PBEsol on r²SCAN geometries predicts that Cd substituting for Al in Ti2AlN [P6_3/mmc, #194] (remark: not checked against measurements) has a Cd impurity formation energy, referenced to bulk Cd and bulk Al of 0.84 eV.
r²SCAN+rVV10 predicts that a 6-atom Mn cluster on TiN(111), with a full layer of F in the places of the next N (lowest form found, unreacted with the surface) (remark: this method missed its lab check; a larger cell may hold a lower, longer shape; rests on an intact structure that is metastable against reacting with the surface; an idealized termination) has an energy per atom to break the cluster up completely into isolated adatoms on the surface of 1.41 eV, a reaction energy for cluster(N) → cluster(N−1) + isolated adatom, all adsorbed of 1.87 eV, an Eb/n relative to isolated gas-phase atoms (positive = bound) of 1.56 eV, an E_4 + E_2 − EN (adsorbed clusters, N the total number of atoms) of 2.40 eV and an E_3 + E_3 − EN (adsorbed clusters, N the total number of atoms) of 3.27 eV.